DFT results

r²SCAN+rVV10 run on bare amorphous Al2O3, reaction Ru(dmbd)(CO)3 → Ru(dmbd)(CO)2* + CO (Ru(dmbd)(CO)3 = tricarbonyl(2,3-dimethylbutadiene)ruthenium), 1.11 nm² cell (remark: one patch of a glass that a learned potential made) finished: desorption energy of the gaseous product = 0.38 eV
r²SCAN+rVV10 run on TiN(111), with a full layer of O in the places of the next N, and H on one O in three, carrying the product of O-H* + CoCp2 → O-Co(C5H5)* + CpH, reaction Co(C5H5)* + H2 → CoH* + CpH, simulation cell cross-section 0.93 nm² (remark: not checked against measurements; the precursor's own reaction is doubtful; the reference surface isn't in its lowest form) finished: desorption energy of the gaseous product = 1.28 eV
ωB97M-V//r²SCAN+rVV10 run on hydroxylated monoclinic ZrO2(-111), with 4.5 bridging OH per nm², carrying the product of O-H* + Mo(NMe2)4 → O-Mo(NMe2)3* + HNMe2, reaction Mo(NMe2)3* + H2 → MoH(NMe2)2* + HNMe2 (with further changes of bonds), simulation cell cross-section 1.33 nm² (remark: not checked against measurements; a structure isn't fully relaxed; other bonds change too; the precursor's own reaction is doubtful) finished: desorption energy of the gaseous product = 0.89 eV
rev-vdW-DF2//r²SCAN+rVV10 run on Si(100)-(2×1), with one H on each dimer atom, carrying the product of Si-H* + MoO2Cl2 → Si-MoO2Cl* + HCl (with one of its O inserted into a bond of the surface), reaction MoOCl(μ-O)* + H2 → MoHO(μ-O)* + HCl, simulation cell cross-section 1.18 nm² (remark: not checked against measurements; the precursor's own reaction is doubtful) finished: desorption energy of the gaseous product = 0.72 eV